{"formula": "O2 adsorbed on Ru(0001) precovered with 2.9 tmm per nm²", "case": "1.02 nm² cell, tmm: trimethylenemethane", "xc": "rev-vdW-DF2", "remark": "an adsorbed state may be short-lived", "nearest surface Ru distance from adsorbate O [angstrom]": 2.00, "O–O bond length in the adsorbate [angstrom]": 1.48}